formula & space group & system & functional & formation enthalpy [eV] \\
\hline
ScAgTe₂ & P3̄m1 & neutral silver vacancy defect (VAg), Ag-rich regime & r2SCAN+rVV10 & -0.11 \\
UTaC2 & P63/mmc & neutral C vacancy, C-rich & r2SCAN & 2.01 \\
Pd₃NiSc₄ & Im3̄m & neutral nickel vacancy defect (VNi), Ni-rich regime & r2SCAN & 1.08 \\
Ag₂CuNa₂CsSb₂ & C2/m & neutral silver vacancy defect (VAg), Ag-rich regime & r2SCAN+rVV10 & 0.98 \\
Mo6NiZn3N2 & P21 & neutral N vacancy, N-rich & r2SCAN & 1.54 \\
InGeSe₃ & P3̄1m & neutral selenium vacancy defect (VSe), Se-rich regime & r2SCAN+rVV10 & 1.57 \\
Ru₈Ag₈O₂₇ & P4̄m2 & neutral oxygen vacancy defect (VO), O-rich regime & r2SCAN+U & 0.58 \\
MoMn₃CoN₅ & Cmc2₁ & neutral nitrogen vacancy defect (VN), N-rich regime & r2SCAN & 0.50 \\
trirutile Ta₂NiO₆ & - & neutral oxygen vacancy defect (VO), O-rich regime & r2SCAN+U & 6.43 \\
Sr3Bi4Sb2O18 & P321 & neutral O vacancy, O-rich & r2SCAN+rVV10 & 2.19 \\
Al₂BaC₂ & P3̄m1 & neutral aluminum vacancy defect (VAl), Al-rich regime & r2SCAN & 3.68 \\
HfAs2O7 & C2 & neutral O vacancy, O-rich & r2SCAN & 2.55 \\
CaBa₄Si₂Sb & I4/mcm & neutral calcium vacancy defect (VCa), Ca-rich regime & r2SCAN & 0.16 \\
Sr3SiO5 & I4/mcm & neutral O vacancy, O-rich & r2SCAN & 6.91 \\
VMn₄N₅ & I4̄ & neutral nitrogen vacancy defect (Va_N), N-rich regime & r2SCAN & 1.43 \\
WK₃AsSe₃ & Pnma & neutral selenium vacancy defect (VSe), Se-rich regime & r2SCAN & 3.23 \\
Ni4TaW3O16 & P2 & neutral O vacancy, O-rich & r2SCAN & 1.29 \\
chalcopyrite LiInTe2 & I-42d & neutral Te vacancy, Te-rich & r2SCAN+rVV10 & 2.17 \\
AgBa₂O₃ & Immm & neutral oxygen vacancy defect (VO), O-rich regime & r2SCAN+rVV10 & 1.90 \\
Pb₈LiK₇O₁₂ & R3 & neutral lead vacancy defect (VPb), Pb-rich regime & r2SCAN & 2.65 \\
Al₇GaLa₇SrO₂₄ & R3 & neutral oxygen vacancy defect (VO), O-rich regime & r2SCAN & 0.33 \\
Ti₁₇NiN₁₈ & P4/mmm & neutral nitrogen vacancy defect (VN), N-rich regime & r2SCAN & 1.82 \\
Zr₄Ca₃SrO₁₂ & R3 & neutral oxygen vacancy defect (VO), O-rich regime & r2SCAN & 7.04 \\
Al₂PdNi₇ & P4/m & neutral aluminum vacancy defect (VAl), Al-rich regime & r2SCAN & 3.34 \\
Pb₃K₂O₄ & P1 & neutral lead vacancy defect (VPb), Pb-rich regime & r2SCAN & 2.38 \\
La5Au2Bi & I4/mcm & neutral Bi vacancy, Bi-rich & r2SCAN+rVV10 & 3.29 \\
CaHf2N2 & R-3m & neutral N vacancy, N-rich & r2SCAN & 4.32 \\
Zn₂Cd₉Hg₉Te₄S₁₆ & P4̄ & neutral mercury vacancy defect (VHg), Hg-rich regime & r2SCAN+rVV10 & 0.96 \\
AlSiC₂ & P3̄m1 & neutral silicon vacancy defect (VSi), Si-rich regime & r2SCAN & 3.87 \\
Ir₃RhBiPb₃O₁₄ & R3̄m & neutral oxygen vacancy defect (VO), O-rich regime & r2SCAN & 0.37 \\
In2Mo3O12 & Pbcn & neutral O vacancy, O-rich & HSE06 & 4.39 \\
Ir₂Si & Fm3̄m & neutral iridium vacancy defect (VIr), Ir-rich regime & r2SCAN & 1.92 \\